First-principles data

Formula	Symmetry	Case	Theory	Result	experimental value
cubic barium titanium oxide	Pm-3m, no. 221	-4.5% biaxial strain parallel to (110)	DFT (PBEsol)	ρ 6.588 g cm⁻³; mean nearest-neighbour distance 2.083 Å; smallest first-neighbour distance of titanium 1.896 Å; d_max from Ti to its first coordination shell 1.971 Å; out-of-plane strain ε⊥ for the (110) orientation 2.870 %	unstrained BaTiO3 (cubic, Pm-3m): density = 6.014 g/cm³ (X-ray density, powder XRD Rietveld)
CaLi2	I4/mmm, no. 139	-	DFT (PBEsol)	ρ 1.095 g cm⁻³; mean nearest-neighbour distance 3.151 Å; cell parameter a 3.795 Å; length of lattice vector c 11.36 Å; mean distance d_avg of the 13 nearest atoms from the Li site 3.423 Å	-
MgCdZn2O4	P1, no. 1	-	DFT (r2SCAN)	ρ 5.120 g cm⁻³; mean nearest-neighbour distance 1.974 Å; cell parameter a 6.569 Å; unit cell dimension b 6.588 Å; length of lattice vector c 8.512 Å	-
rutile GeO2	P42/mnm	-	DFT (PBEsol)	ρ 6.157 g cm⁻³; mean nearest-neighbour distance 1.883 Å; cell parameter a 4.424 Å; length of lattice vector c 2.883 Å; mean distance d_avg of the 6 nearest atoms from the Ge site 1.894 Å	density = 6.239 g/cm³ (α, tetragonal, 293 K), a = 4.39, c = 2.86 Å (rutile)
In2AlBi3	P3m1, no. 156	-	DFT (PBEsol)	ρ 6.821 g cm⁻³; mean nearest-neighbour distance 2.826 Å; cell parameter a 4.666 Å; length of lattice vector c 11.41 Å; first-shell ⟨d⟩ at the Bi site 2.848 Å	-
ordered Sn0.5Ge0.5	P63/mmc, no. 194	-	DFT (r2SCAN)	ρ 6.597 g cm⁻³; mean nearest-neighbour distance 2.890 Å; cell parameter a 4.006 Å; length of lattice vector c 6.932 Å; smallest separation between any tin atom and another atom 2.890 Å	-
NbSiC2	P3m1	-	DFT (r2SCAN)	ρ 4.907 g cm⁻³; mean nearest-neighbour distance 1.963 Å; cell parameter a 3.205 Å; length of lattice vector c 22.07 Å; mean distance d_avg of the 4 nearest atoms from the Nb site 2.077 Å	-
YSc3AlN5	I4mm, no. 107	-	DFT (PBEsol)	ρ 4.665 g cm⁻³; mean nearest-neighbour distance 2.121 Å; cell parameter a 3.209 Å; length of lattice vector c 22.18 Å; mean distance d_avg of the 6 nearest atoms from the Al site 2.185 Å	-
niobium(IV) telluride	R3m, no. 160	-	rVV10	ρ 6.859 g cm⁻³; mean nearest-neighbour distance 2.843 Å; cell parameter a 3.740 Å; length of lattice vector c 20.88 Å; mean distance d_avg of the 6 nearest atoms from the Nb site 2.844 Å	NbTe2 (hexagonal): density = 7.6 g/cm³ (298 K)
HgZn4S5	R3m	-	DFT (PBEsol)	ρ 5.074 g cm⁻³; mean nearest-neighbour distance 2.337 Å; cell parameter a 3.844 Å; length of lattice vector c 47.75 Å; mean distance d_avg of the 4 nearest atoms from the Hg site 2.501 Å	-
zirconium(IV) selenide	P21/c, no. 14	-	DFT (PBEsol)	ρ 6.089 g cm⁻³; mean nearest-neighbour distance 2.649 Å; cell parameter a 6.285 Å; unit cell dimension b 6.670 Å; length of lattice vector c 6.552 Å; interaxial angle β in the conventional cell 98.24 degrees	ZrSe2 (hexagonal, P-3m1): density = 5.48 g/cm³
Zr2InN	P63/mmc	-	DFT (PBEsol)	ρ 7.617 g cm⁻³; mean nearest-neighbour distance 2.461 Å; cell parameter a 3.257 Å; length of lattice vector c 14.77 Å; mean distance d_avg of the 3 nearest atoms from the Zr site 2.251 Å	density = 7.53 g/cm³ (hexagonal, X-ray density), a = 3.27, c = 14.83 Å (MAX phase)
ZnSnS2	P-6m2, no. 187	-	rev-vdW-DF2	ρ 3.771 g cm⁻³; mean nearest-neighbour distance 2.439 Å; cell parameter a 3.835 Å; length of lattice vector c 17.16 Å; mean distance d_avg of the 3 nearest atoms from the Zn site 2.240 Å	-
SrCaCu2Bi4	P4mm	-	DFT (PBE)	ρ 8.242 g cm⁻³; mean nearest-neighbour distance 3.032 Å; cell parameter a 4.623 Å; length of lattice vector c 10.28 Å; mean distance d_avg of the 4 nearest atoms from the Cu site 2.766 Å	-
LiGaTe2	P4/mmm	-	DFT (PBEsol)	ρ 5.794 g cm⁻³; mean nearest-neighbour distance 3.110 Å; cell parameter a 5.531 Å; length of lattice vector c 3.110 Å; mean distance d_avg of the 6 nearest atoms from the Li site 3.151 Å	-
InAgSn2O6	I-42m, no. 121	-	DFT (r2SCAN)	ρ 7.470 g cm⁻³; mean nearest-neighbour distance 2.115 Å; cell parameter a 5.557 Å; length of lattice vector c 8.007 Å; mean distance d_avg of the 6 nearest atoms from the Sn site 2.055 Å	-
BaCaZr2O6	P4/mmm, no. 123	-	DFT (PBEsol)	ρ 5.343 g cm⁻³; mean nearest-neighbour distance 2.226 Å; cell parameter a 4.138 Å; length of lattice vector c 8.272 Å; mean distance d_avg of the 6 nearest atoms from the Zr site 2.069 Å	-
tantalum(IV) telluride	Pnma, no. 62	-	r2SCAN+D3(BJ)	ρ 9.081 g cm⁻³; mean nearest-neighbour distance 2.786 Å; cell parameter a 6.678 Å; unit cell dimension b 3.554 Å; length of lattice vector c 13.44 Å; mean distance d_avg of the 8 nearest atoms from the Ta site 2.872 Å	TaTe2 (C2/m): density = 9.4 g/cm³
PtNiSi2	Pmn21	-	DFT (PBEsol)	ρ 9.571 g cm⁻³; mean nearest-neighbour distance 2.345 Å; cell parameter a 3.500 Å; unit cell dimension b 5.339 Å; length of lattice vector c 5.756 Å; mean distance d_avg of the 10 nearest atoms from the Ni site 2.568 Å	-
silver bismuth disulfide	R-3m, no. 166	-	DFT (PBE)	ρ 7.011 g cm⁻³; mean nearest-neighbour distance 2.811 Å; cell parameter a 4.047 Å; length of lattice vector c 19.08 Å; mean distance d_avg of the 6 nearest atoms from the Ag site 2.796 Å	a = 4.07, c = 19.06 Å (β, matildite); AgBiS2 (matildite, P-3m1): density = 7.07 g/cm³
Cd2HgTe3	I-4m2	-	DFT (PBEsol)	ρ 6.512 g cm⁻³; mean nearest-neighbour distance 2.813 Å; cell parameter a 4.604 Å; length of lattice vector c 19.45 Å; mean distance d_avg of the 4 nearest atoms from the Te site 2.815 Å	-
TiO2	Pnma	-	DFT (PBE)	ρ 2.591 g cm⁻³; mean nearest-neighbour distance 1.843 Å; cell parameter a 5.986 Å; unit cell dimension b 3.775 Å; length of lattice vector c 9.060 Å; smallest separation between any titanium atom and another atom 1.787 Å	TiO2 (rutile, P42/mnm): density = 4.24 g/cm³ (specific gravity)
TiSi2C2Sn	P3m1, no. 156	-	rev-vdW-DF2	ρ 4.758 g cm⁻³; mean nearest-neighbour distance 2.075 Å; cell parameter a 3.105 Å; length of lattice vector c 10.31 Å; first-shell ⟨d⟩ at the Ti site 2.678 Å	-
In3Ag5O4	C2/m, no. 12	-	DFT (PBE)	ρ 6.439 g cm⁻³; mean nearest-neighbour distance 2.139 Å; cell parameter a 11.71 Å; unit cell dimension b 7.577 Å; length of lattice vector c 6.420 Å; interaxial angle β in the conventional cell 120.9 degrees	-